{"formula": "G-phase Ti6Ni7Al16", "case": "neutral missing titanium atom (VTi), 29-atom host supercell", "xc": "LDA", "density of states N(E) averaged over approximately EF ± 0.4 eV [states/eV per atom]": 0.503}
{"formula": "Sc4Si3", "sg": "I-43d", "case": "germanium-on-silicon substitution (GeSi), site fraction 1/12", "xc": "GGA-PBEsol", "density of states N(E) averaged over approximately EF ± 0.4 eV [states/eV per atom]": 0.519}
{"formula": "Ta3Ni", "sg": "Pm-3n", "case": "Hf substituting for Ta, 1 in 24", "xc": "BEEF-vdW", "density of states N(E) averaged over approximately EF ± 0.4 eV [states/eV per atom]": 0.987}
{"formula": "Ti2CoCuAl4", "sg": "R-3m", "case": "neutral Cu-on-Ti antisite, 32-atom cell", "xc": "r²SCAN", "density of states N(E) averaged over approximately EF ± 0.4 eV [states/eV per atom]": 0.625}
{"formula": "ordered Hf0.6Ti0.4S0.4Se1.6", "sg": "C2/m", "xc": "rVV10", "density of states N(E) averaged over approximately EF ± 0.4 eV [states/eV per atom]": 0.243}
{"formula": "Ca2Co4Ge3P", "sg": "P4mm", "xc": "GAM", "density of states N(E) averaged over approximately EF ± 0.4 eV [states/eV per atom]": 0.607, "spin polarization near EF [%]": 7.25, "maximum local spin moment [Bohr magnetons]": 0.531}
{"formula": "Hf2TiCrN4", "sg": "I-4m2", "case": "neutral missing chromium atom (VCr), 32-atom host supercell", "xc": "GGA-PBEsol", "density of states N(E) averaged over approximately EF ± 0.4 eV [states/eV per atom]": 0.371, "spin polarization near EF [%]": 10.15, "maximum local spin moment [Bohr magnetons]": 2.343}
{"formula": "Sc7Co2Se2", "sg": "Imm2", "xc": "HSE06", "density of states N(E) averaged over approximately EF ± 0.4 eV [states/eV per atom]": 0.482}
{"formula": "MnFe2Si", "sg": "Fm-3m", "case": "Cr substituting for Fe, 1 in 16", "xc": "r²SCAN", "remark": "doubtful", "density of states N(E) averaged over approximately EF ± 0.4 eV [states/eV per atom]": 0.605, "spin polarization near EF [%]": 90.31, "net spin magnetic moment per cell [Bohr magnetons]": 22, "maximum local spin moment [Bohr magnetons]": 2.832}
{"formula": "In3B3P5As", "sg": "P3m1", "case": "aluminum-on-indium substitution (AlIn) (site 2 of 3), site fraction 1/9", "xc": "r²SCAN", "density of states N(E) averaged over approximately EF ± 0.4 eV [states/eV per atom]": 0.074}
{"formula": "TaS2", "sg": "R-3m", "case": "fluorine-on-sulfur substitution (FS) (site 1 of 2), site fraction 1/16", "xc": "HSE06+D3(BJ)", "density of states N(E) averaged over approximately EF ± 0.4 eV [states/eV per atom]": 0.341}
{"formula": "Ta2Co", "sg": "I4/mcm", "case": "Cd substituting for Ta, 1 in 16", "xc": "GGA-PBEsol", "density of states N(E) averaged over approximately EF ± 0.4 eV [states/eV per atom]": 0.936}
{"formula": "LaPt3Sb", "sg": "I4mm", "xc": "r²SCAN", "density of states N(E) averaged over approximately EF ± 0.4 eV [states/eV per atom]": 0.487}
{"formula": "La2Pd5Ge2", "sg": "P4/mmm", "case": "neutral antisite palladium on the lanthanum sublattice (PdLa) (12-fold site), 36-atom host supercell", "xc": "r2SCAN+SOC", "density of states N(E) averaged over approximately EF ± 0.4 eV [states/eV per atom]": 0.501}
{"formula": "Mg6RhAg", "sg": "C2/m", "case": "zinc-on-magnesium substitution (ZnMg) (13-fold site), site fraction 1/24", "xc": "GGA-PBEsol", "density of states N(E) averaged over approximately EF ± 0.4 eV [states/eV per atom]": 0.341}
{"formula": "Ba2Ca4Bi3F2", "sg": "I4/mmm", "xc": "vdW-DF3-opt1", "density of states N(E) averaged over approximately EF ± 0.4 eV [states/eV per atom]": 0.571}